Calculated properties

When As2GaGeRu4Sr2 (space group No. 38) is calculated with DFT (PBEsol) (remark: doubtful: it relaxed to a cell whose proportions differ from the given one's by over 8%), the longitudinal acoustic velocity (polycrystalline average) is 4.682 km/s, the aggregate shear-wave velocity VS is 2.719 km/s and the elastic Debye temperature θD is 338.3 K.

We ran DFT (PBEsol) on HfTi2Ir9 (space group P-3m1) and found that its longitudinal acoustic velocity (polycrystalline average) is 5.367 km/s, its aggregate shear-wave velocity VS is 3.005 km/s and its elastic Debye temperature θD is 409.1 K.

We ran DFT (PBEsol) on Cs3Pd2RbSe3Te (space group No. 1) and found that its longitudinal acoustic velocity (polycrystalline average) is 2.683 km/s, its aggregate shear-wave velocity VS is 1.317 km/s and its elastic Debye temperature θD is 138.6 K.

When GaSb (2 GPa) is calculated with PET-OMAD-S (machine-learned potential), the longitudinal acoustic velocity (polycrystalline average) is 3.991 km/s, the aggregate shear-wave velocity VS is 2.126 km/s and the elastic Debye temperature θD is 234.4 K. When GaSb (F-43m) at ambient pressure is measured, the longitudinal speed of sound is 4.26 km/s (298 K) and the transverse speed of sound is 2.52 km/s. When GaSb (sphalerite, F-43m) at ambient pressure is measured, the Debye temperature is 270 K (at 80 K).

When Ga2LaPdSi (space group No. 44) is calculated with DFT (PBEsol), the longitudinal acoustic velocity (polycrystalline average) is 4.783 km/s, the aggregate shear-wave velocity VS is 2.540 km/s and the elastic Debye temperature θD is 319.7 K.

When CHf2N2Ti6Zr (space group No. 8) is calculated with DFT (PBEsol), the longitudinal acoustic velocity (polycrystalline average) is 6.039 km/s, the aggregate shear-wave velocity VS is 3.474 km/s and the elastic Debye temperature θD is 468.1 K.

When Pt7Pd (space group Fm-3m) is calculated with PET-OMat-S (machine-learned potential), the longitudinal acoustic velocity (polycrystalline average) is 3.871 km/s, the aggregate shear-wave velocity VS is 1.461 km/s and the elastic Debye temperature θD is 197.7 K.

When VMo2 (space group Cmcm) is calculated with DFT (PBEsol), the longitudinal acoustic velocity (polycrystalline average) is 6.562 km/s, the aggregate shear-wave velocity VS is 3.404 km/s and the elastic Debye temperature θD is 465.1 K.

We ran DFT (PBEsol) on ordered Pd2Si0.5Ge0.5 (space group No. 74) and found that its longitudinal acoustic velocity (polycrystalline average) is 4.985 km/s, its aggregate shear-wave velocity VS is 2.219 km/s and its elastic Debye temperature θD is 304.1 K.

We ran DFT (PBEsol) on Cu4GaSc (space group No. 65) and found that its longitudinal acoustic velocity (polycrystalline average) is 5.350 km/s, its aggregate shear-wave velocity VS is 2.833 km/s and its elastic Debye temperature θD is 392.2 K.

We ran DFT (PBEsol) on Cd4SSe3Te2Zn2 (space group No. 5) and found that its longitudinal acoustic velocity (polycrystalline average) is 3.677 km/s, its aggregate shear-wave velocity VS is 1.757 km/s and its elastic Debye temperature θD is 195.4 K.

When AlCuLiSc (space group No. 216) is calculated with hybrid DFT (HSE06), the longitudinal acoustic velocity (polycrystalline average) is 6.635 km/s, the aggregate shear-wave velocity VS is 4.159 km/s and the elastic Debye temperature θD is 549.9 K.

When Ga6InP7 (space group No. 44) is calculated with DFT (r2SCAN), the longitudinal acoustic velocity (polycrystalline average) is 6.050 km/s, the aggregate shear-wave velocity VS is 3.545 km/s and the elastic Debye temperature θD is 424.3 K.

We ran DFT (PBEsol) on In3Sn2GeSb3 (space group R3) and found that its longitudinal acoustic velocity (polycrystalline average) is 3.156 km/s, its aggregate shear-wave velocity VS is 1.644 km/s and its elastic Debye temperature θD is 182.1 K.

We ran SG4 on MgLa3O (space group Pm-3m) and found that its longitudinal acoustic velocity (polycrystalline average) is 4.249 km/s, its aggregate shear-wave velocity VS is 2.427 km/s and its elastic Debye temperature θD is 272.2 K.

When AgInTi2Zr4 (space group No. 6) is calculated with DFT (PBEsol), the longitudinal acoustic velocity (polycrystalline average) is 5.079 km/s, the aggregate shear-wave velocity VS is 2.762 km/s and the elastic Debye temperature θD is 340.0 K.

We ran DFT (PBEsol) on LuS4Sc2 (space group No. 12) and found that its longitudinal acoustic velocity (polycrystalline average) is 5.352 km/s, its aggregate shear-wave velocity VS is 3.240 km/s and its elastic Debye temperature θD is 391.9 K.

We ran DFT (PBEsol) on Mo2NbTa3W2 (space group No. 107) and found that its longitudinal acoustic velocity (polycrystalline average) is 4.964 km/s, its aggregate shear-wave velocity VS is 2.445 km/s and its elastic Debye temperature θD is 321.7 K.

We ran DFT (PBEsol) on CoCuIn2 (space group No. 123) (remark: not the ground state) and found that its longitudinal acoustic velocity (polycrystalline average) is 4.314 km/s, its aggregate shear-wave velocity VS is 2.074 km/s and its elastic Debye temperature θD is 278.8 K.

When AuHfNbTa (space group No. 139) is calculated with DFT (PBEsol), the longitudinal acoustic velocity (polycrystalline average) is 4.129 km/s, the aggregate shear-wave velocity VS is 1.974 km/s and the elastic Debye temperature θD is 251.7 K.

We ran DFT (PBEsol) on Fe2Co3Ni (space group C2/m) and found that its longitudinal acoustic velocity (polycrystalline average) is 6.228 km/s, its aggregate shear-wave velocity VS is 3.219 km/s and its elastic Debye temperature θD is 486.8 K.

We ran PET-OMat-S (machine-learned potential) on Cu4InNb (space group No. 216) and found that its longitudinal acoustic velocity (polycrystalline average) is 4.468 km/s, its aggregate shear-wave velocity VS is 2.013 km/s and its elastic Debye temperature θD is 277.9 K.

When ZrAgIn (space group F-43m) is calculated with hybrid DFT (HSE06), the longitudinal acoustic velocity (polycrystalline average) is 4.558 km/s, the aggregate shear-wave velocity VS is 2.439 km/s and the elastic Debye temperature θD is 287.1 K.

We ran DFT (PBEsol) on CVZr (space group No. 12) and found that its longitudinal acoustic velocity (polycrystalline average) is 6.366 km/s, its aggregate shear-wave velocity VS is 3.276 km/s and its elastic Debye temperature θD is 457.5 K.